{"compound": "SiH₃OH adsorbate on W(110)", "method": "detailed balance with unit sticking on r2SCAN+rVV10//rev-vdW-DF2", "remark": "the same calculation in rev-vdW-DF2 missed its lab check on binding energies; some starts fell apart, so it may be short-lived", "log₁₀ of the desorption rate coefficient in s⁻¹ at 200 °C": -18.1, "log₁₀ of the desorption rate coefficient in s⁻¹ at 300 °C": -12.0, "log₁₀ of the desorption rate coefficient in s⁻¹ at 400 °C": -7.6}
{"compound": "BH2N(C(CH3)(NCH3))(CH3) adsorbed on Ru(10-11)", "method": "detailed balance with unit sticking on RPBE//rev-vdW-DF2", "remark": "the same calculation in rev-vdW-DF2 missed its lab check on binding energies", "log₁₀ of the desorption rate coefficient in s⁻¹ at 200 °C": 2.7, "log₁₀ of the desorption rate coefficient in s⁻¹ at 300 °C": 5.8, "log₁₀ of the desorption rate coefficient in s⁻¹ at 400 °C": 8.0}
{"compound": "H₂O adsorbate on Mo(110)", "method": "detailed balance with unit sticking on rev-vdW-DF2", "remark": "this method missed its lab check on binding energies", "log₁₀ of the desorption rate coefficient in s⁻¹ at 200 °C": 8.4, "log₁₀ of the desorption rate coefficient in s⁻¹ at 300 °C": 9.4, "log₁₀ of the desorption rate coefficient in s⁻¹ at 400 °C": 10.2}
{"compound": "CoCl₂ adsorbate on CoSi₂(111), Si-terminated", "method": "detailed balance with unit sticking on RPBE//rev-vdW-DF2", "remark": "the same calculation in rev-vdW-DF2 missed its lab check on binding energies", "log₁₀ of the desorption rate coefficient in s⁻¹ at 200 °C": -6.9, "log₁₀ of the desorption rate coefficient in s⁻¹ at 300 °C": -2.7, "log₁₀ of the desorption rate coefficient in s⁻¹ at 400 °C": 0.2}
{"compound": "BCl3 adsorbed on Ni(111)", "method": "detailed balance with unit sticking on r2SCAN+rVV10//rev-vdW-DF2", "remark": "the same calculation in rev-vdW-DF2 missed its lab check on binding energies", "log₁₀ of the desorption rate coefficient in s⁻¹ at 200 °C": 0.2, "log₁₀ of the desorption rate coefficient in s⁻¹ at 300 °C": 2.9, "log₁₀ of the desorption rate coefficient in s⁻¹ at 400 °C": 4.8}
{"compound": "SiHI3 adsorbed on Si-terminated Mo3Si(110)", "method": "detailed balance with unit sticking on r2SCAN+rVV10//rev-vdW-DF2", "remark": "the same calculation in rev-vdW-DF2 missed its lab check on binding energies", "log₁₀ of the desorption rate coefficient in s⁻¹ at 200 °C": -5.7, "log₁₀ of the desorption rate coefficient in s⁻¹ at 300 °C": -1.8, "log₁₀ of the desorption rate coefficient in s⁻¹ at 400 °C": 1.0}
{"compound": "AlFI₂ on the mixed aluminum/nickel-terminated NiAl (110) surface", "method": "detailed balance with unit sticking on optB88-vdW//rev-vdW-DF2", "remark": "the same calculation in rev-vdW-DF2 missed its lab check on binding energies; a bond is so stretched that an adsorbate may be little more than its pieces; some starts fell apart, so it may be short-lived", "log₁₀ of the desorption rate coefficient in s⁻¹ at 200 °C": -4.3, "log₁₀ of the desorption rate coefficient in s⁻¹ at 300 °C": -0.6, "log₁₀ of the desorption rate coefficient in s⁻¹ at 400 °C": 2.0}
{"compound": "cyclo[CH2CH2CH2CH2CH2CH2CH2CH2] adsorbed on Cu(111)", "method": "detailed balance with unit sticking on r2SCAN+rVV10//rev-vdW-DF2", "remark": "the same calculation in rev-vdW-DF2 missed its lab check on binding energies", "log₁₀ of the desorption rate coefficient in s⁻¹ at 200 °C": 8.1, "log₁₀ of the desorption rate coefficient in s⁻¹ at 300 °C": 9.5, "log₁₀ of the desorption rate coefficient in s⁻¹ at 400 °C": 10.4}
{"compound": "Ti(CH3)2Cp2 adsorbed on Si-terminated C49-TiSi2(021) (axes a < c < b)", "method": "detailed balance with unit sticking on optB88-vdW//rev-vdW-DF2", "remark": "the same calculation in rev-vdW-DF2 missed its lab check on binding energies", "log₁₀ of the desorption rate coefficient in s⁻¹ at 200 °C": 5.0, "log₁₀ of the desorption rate coefficient in s⁻¹ at 300 °C": 7.3, "log₁₀ of the desorption rate coefficient in s⁻¹ at 400 °C": 8.8}
{"compound": "HCl adsorbate on Ir(111)", "method": "detailed balance with unit sticking on rev-vdW-DF2", "remark": "this method missed its lab check on binding energies", "log₁₀ of the desorption rate coefficient in s⁻¹ at 200 °C": 11.3, "log₁₀ of the desorption rate coefficient in s⁻¹ at 300 °C": 11.7, "log₁₀ of the desorption rate coefficient in s⁻¹ at 400 °C": 11.9}
{"compound": "BHCl2 adsorbed on Co(0001)", "method": "detailed balance with unit sticking on optB88-vdW//rev-vdW-DF2", "remark": "the same calculation in rev-vdW-DF2 missed its lab check on binding energies", "log₁₀ of the desorption rate coefficient in s⁻¹ at 200 °C": 0.7, "log₁₀ of the desorption rate coefficient in s⁻¹ at 300 °C": 3.5, "log₁₀ of the desorption rate coefficient in s⁻¹ at 400 °C": 5.4}
{"compound": "cyclo[CH2CH2CH2CH2CH2CH2] adsorbed on Si-terminated hexagonal MoSi2(10-11)", "method": "detailed balance with unit sticking on rev-vdW-DF2", "remark": "this method missed its lab check on binding energies", "log₁₀ of the desorption rate coefficient in s⁻¹ at 200 °C": 10.6, "log₁₀ of the desorption rate coefficient in s⁻¹ at 300 °C": 11.3, "log₁₀ of the desorption rate coefficient in s⁻¹ at 400 °C": 11.8}
{"compound": "HN(CH₃)₂ adsorbate on the aluminum-terminated (001) face of θ-CuAl₂", "method": "detailed balance with unit sticking on RPBE//rev-vdW-DF2", "remark": "the same calculation in rev-vdW-DF2 missed its lab check on binding energies", "log₁₀ of the desorption rate coefficient in s⁻¹ at 200 °C": 12.0, "log₁₀ of the desorption rate coefficient in s⁻¹ at 300 °C": 12.8, "log₁₀ of the desorption rate coefficient in s⁻¹ at 400 °C": 13.3}
{"compound": "CH₄ adsorbate on Al₃Ti(110), Al-terminated", "method": "detailed balance with unit sticking on rev-vdW-DF2", "remark": "this method missed its lab check on binding energies", "log₁₀ of the desorption rate coefficient in s⁻¹ at 200 °C": 11.5, "log₁₀ of the desorption rate coefficient in s⁻¹ at 300 °C": 11.6, "log₁₀ of the desorption rate coefficient in s⁻¹ at 400 °C": 11.6}
{"compound": "SiF₃I on CsCl-structured RuSi(110), mixed Ru/Si termination", "method": "detailed balance with unit sticking on optB88-vdW//rev-vdW-DF2", "remark": "the same calculation in rev-vdW-DF2 missed its lab check on binding energies", "log₁₀ of the desorption rate coefficient in s⁻¹ at 200 °C": 10.8, "log₁₀ of the desorption rate coefficient in s⁻¹ at 300 °C": 11.7, "log₁₀ of the desorption rate coefficient in s⁻¹ at 400 °C": 12.2}
{"compound": "cyclo[CH2CH2CH2CH2CH2CH2CH2CH2] adsorbed on Si-terminated IrSi(011) (axes b < a < c)", "method": "detailed balance with unit sticking on optB88-vdW//rev-vdW-DF2", "remark": "the same calculation in rev-vdW-DF2 missed its lab check on binding energies", "log₁₀ of the desorption rate coefficient in s⁻¹ at 200 °C": 8.6, "log₁₀ of the desorption rate coefficient in s⁻¹ at 300 °C": 9.9, "log₁₀ of the desorption rate coefficient in s⁻¹ at 400 °C": 10.8}
{"compound": "CoCp2 adsorbed on Co/Si-terminated CoSi(100)", "method": "detailed balance with unit sticking on optB88-vdW//rev-vdW-DF2", "remark": "the same calculation in rev-vdW-DF2 missed its lab check on binding energies", "log₁₀ of the desorption rate coefficient in s⁻¹ at 200 °C": 4.1, "log₁₀ of the desorption rate coefficient in s⁻¹ at 300 °C": 6.5, "log₁₀ of the desorption rate coefficient in s⁻¹ at 400 °C": 8.1}
{"compound": "cod adsorbed on Rh(211)", "system": "cod: 1,5-cyclooctadiene", "method": "detailed balance with unit sticking on optB88-vdW//rev-vdW-DF2", "remark": "the same calculation in rev-vdW-DF2 missed its lab check on binding energies", "log₁₀ of the desorption rate coefficient in s⁻¹ at 200 °C": -10.1, "log₁₀ of the desorption rate coefficient in s⁻¹ at 300 °C": -5.2, "log₁₀ of the desorption rate coefficient in s⁻¹ at 400 °C": -1.8}
{"compound": "C₂H₂* on Si-terminated TiSi(210) (cell axes b < c < a)", "method": "detailed balance with unit sticking on r2SCAN+rVV10//rev-vdW-DF2", "remark": "the same calculation in rev-vdW-DF2 missed its lab check on binding energies", "log₁₀ of the desorption rate coefficient in s⁻¹ at 200 °C": -11.3, "log₁₀ of the desorption rate coefficient in s⁻¹ at 300 °C": -6.3, "log₁₀ of the desorption rate coefficient in s⁻¹ at 400 °C": -2.9}
{"compound": "AlH(CH3)Cl adsorbed on Al/Sc-terminated Al3Sc(111)", "method": "detailed balance with unit sticking on optB88-vdW//rev-vdW-DF2", "remark": "the same calculation in rev-vdW-DF2 missed its lab check on binding energies; some starts fell apart, so it may be short-lived", "log₁₀ of the desorption rate coefficient in s⁻¹ at 200 °C": -0.3, "log₁₀ of the desorption rate coefficient in s⁻¹ at 300 °C": 2.7, "log₁₀ of the desorption rate coefficient in s⁻¹ at 400 °C": 4.8}
{"compound": "TaI₄ on N-terminated ε-TaN(10-11)", "method": "detailed balance with unit sticking on r2SCAN+rVV10//rev-vdW-DF2", "remark": "the same calculation in rev-vdW-DF2 missed its lab check on binding energies; some starts fell apart, so it may be short-lived", "log₁₀ of the desorption rate coefficient in s⁻¹ at 200 °C": -42.2, "log₁₀ of the desorption rate coefficient in s⁻¹ at 300 °C": -31.7, "log₁₀ of the desorption rate coefficient in s⁻¹ at 400 °C": -24.4}
{"compound": "cyclo[CH(SiCl3)CHCHCHCH] adsorbed on Si-terminated MnP-type RhSi(011) (axes b < a < c)", "method": "detailed balance with unit sticking on r2SCAN+rVV10//rev-vdW-DF2", "remark": "the same calculation in rev-vdW-DF2 missed its lab check on binding energies", "log₁₀ of the desorption rate coefficient in s⁻¹ at 200 °C": -0.9, "log₁₀ of the desorption rate coefficient in s⁻¹ at 300 °C": 2.6, "log₁₀ of the desorption rate coefficient in s⁻¹ at 400 °C": 5.1}
{"compound": "SiI₃N(C(CH₃)(NCH₃))(CH₃) adsorbed on Ni/Si-terminated NiSi(111)", "method": "detailed balance with unit sticking on optB88-vdW//rev-vdW-DF2", "remark": "the same calculation in rev-vdW-DF2 missed its lab check on binding energies; a lower, chelated state may have been missed; some starts fell apart, so it may be short-lived", "log₁₀ of the desorption rate coefficient in s⁻¹ at 200 °C": 6.9, "log₁₀ of the desorption rate coefficient in s⁻¹ at 300 °C": 9.3, "log₁₀ of the desorption rate coefficient in s⁻¹ at 400 °C": 10.9}
{"compound": "AlH₂Cl on the mixed aluminum/iridium-terminated IrAl (110) surface", "method": "detailed balance with unit sticking on optB88-vdW//rev-vdW-DF2", "remark": "the same calculation in rev-vdW-DF2 missed its lab check on binding energies; a bond is so stretched that an adsorbate may be little more than its pieces", "log₁₀ of the desorption rate coefficient in s⁻¹ at 200 °C": -18.8, "log₁₀ of the desorption rate coefficient in s⁻¹ at 300 °C": -12.7, "log₁₀ of the desorption rate coefficient in s⁻¹ at 400 °C": -8.4}
{"compound": "CO2 adsorbed on Mo/N-terminated β-Mo2N(001)", "method": "detailed balance with unit sticking on r2SCAN+rVV10//rev-vdW-DF2", "remark": "the same calculation in rev-vdW-DF2 missed its lab check on binding energies", "log₁₀ of the desorption rate coefficient in s⁻¹ at 200 °C": -6.6, "log₁₀ of the desorption rate coefficient in s⁻¹ at 300 °C": -2.6, "log₁₀ of the desorption rate coefficient in s⁻¹ at 400 °C": 0.2}
{"compound": "SiI₃OC(CH₃)(CHC(CH₃)(O)) on NiSi₂(111) terminated by silicon", "method": "detailed balance with unit sticking on rev-vdW-DF2", "remark": "this method missed its lab check on binding energies; a lower, chelated state may have been missed", "log₁₀ of the desorption rate coefficient in s⁻¹ at 200 °C": -0.3, "log₁₀ of the desorption rate coefficient in s⁻¹ at 300 °C": 3.2, "log₁₀ of the desorption rate coefficient in s⁻¹ at 400 °C": 5.7}